{"compound": "hydroxylated α-cristobalite SiO2(101) (single silanols, 4.9 OH/nm²)", "system": "reaction OH* + AcOH → OAc* + H2O (surface group's replacement), computational cell spanning 1.63 nm^2", "method": "RPBE//r2SCAN+rVV10", "remark": "not checked against measurements", "adsorption energy before reaction (negative if bound) [eV]": -0.30, "reaction energy (from the separated reactants to the separated products) [eV]": 0.25, "reaction energy (from the separated reactants to the adsorbed products, before desorption) [eV]": 0.14, "desorption energy of the gaseous product [eV]": 0.11}
{"compound": "F-Si(110) surface with each top Si atom singly terminated", "system": "etch step (*Si)(*SiF)SiF2 + F2(g) → (*Si)SiF3 + *SiF2 (F2 breaking the Si-Si chain bond; once the site has reacted with 1 F2), lateral cell size: 1.25 nm²", "method": "rev-vdW-DF2//r2SCAN+rVV10", "remark": "not checked against measurements", "adsorption energy before reaction (negative if bound) [eV]": -0.12, "reaction energy (from the separated reactants to the product, at the best site found) [eV]": -7.35}
{"compound": "H-Ge(111) surface with each top Ge atom singly terminated", "system": "etch step (*Ge)3GeCl + HCl(g) → (*Ge)2GeCl2 + *GeH (HCl breaking the Ge-Ge back bond), lateral cell size: 1.25 nm²", "method": "HSE06-D3(BJ)//r2SCAN+rVV10", "remark": "not checked against measurements", "adsorption energy before reaction (negative if bound) [eV]": -0.27, "reaction energy (from the separated reactants to the product) [eV]": 0.52}
{"compound": "β-Si3N4(0001) surface with 6.0 NH2 groups and 6.0 NH groups per nm²", "system": "etch step (*N)2(*NH)Hf(NH2) + HF(g) → (*N)2(*NH)HfF + NH3(g) (HF replacing NH2; Hf in place of the reacting Si atom; the site also has a dative bond to *NH), lateral cell size: 1.50 nm²", "method": "rev-vdW-DF2//r2SCAN+rVV10", "remark": "not checked against measurements; a proton is already shared or passed in the adsorbed state", "adsorption energy before reaction (negative if bound) [eV]": -1.09}